According to r2SCAN+rVV10, the (110) surface of cristobalite-like GeSe2 (I-42d) has a VBM depth below vacuum of 6.0 eV.